DFT results

CaMn₂P₂ in P3̄m1 was studied in DFT (r2SCAN), where its energy of formation equals -0.99 eV per atom.
Within DFT (r2SCAN), SrCa₂GeS₄ in P2₁/c is found to have an energy of formation of -1.87 eV per atom.